We ran optB88-vdW on GaPb5STe5 (P1) (far pair) (remark: doubtful: it includes the strain energy of another functional's geometry) and found that its pair association energy (negative favors association) is -0.390 eV. We ran MACE-MPA-0 (machine-learned potential) on Ga13Pb2As12Sb3 (Cm) (close pair) and found that its pair association energy (negative favors association) is -0.124 eV. When LaPd4Zn7Ga (P1) (middle pair) is calculated with HSEsol (remark: doubtful: it includes the strain energy of another functional's geometry), the pair association energy (negative favors association) is 0.016 eV. When Zn$_{3}$Hg$_{6}$TeS$_{5}$Se$_{3}$ (No. 1) (near configuration) is calculated with Stillinger-Weber (force field), the pair association energy (negative favors association) is -0.080 eV. We ran PET-MAD-S 1.6 (machine-learned potential) on Pb$_{4}$Cd$_{4}$KCs$_{7}$ (No. 8) (near configuration) and found that its pair association energy (negative favors association) is 0.014 eV. When Yb9Si13Ge2 (Cm) (middle pair) is calculated with r2SCAN-L (remark: doubtful: it includes the strain energy of another functional's geometry), the pair association energy (negative favors association) is 0.065 eV. When InSc$_{6}$YSiN$_{7}$ (No. 2) (intermediate defect pair) is calculated with HSE (remark: doubtful: it includes the strain energy of another functional's geometry), the pair association energy (negative favors association) is -0.759 eV. When Ga$_{16}$Cd$_{2}$Ag$_{18}$Ca$_{9}$ (No. 12) (distant pair) is calculated with WC (remark: doubtful: it includes the strain energy of another functional's geometry), the pair association energy (negative favors association) is -0.021 eV.